| Compound | System | Method | Remark | Elastic constant C11 [GPa] | Elastic constant C12 [GPa] | Elastic constant C13 [GPa] | Elastic constant C33 [GPa] | Elastic constant C44 [GPa] |
|---|---|---|---|---|---|---|---|---|
| wurtzite GaN with Sb on 33.3% of the cation sites | stress-free, one quasi-random Ga32Sb16N48 cell, single domain | r2SCAN+rVV10 | not checked against measurements | 223 | 89 | 82 | 145 | 48 |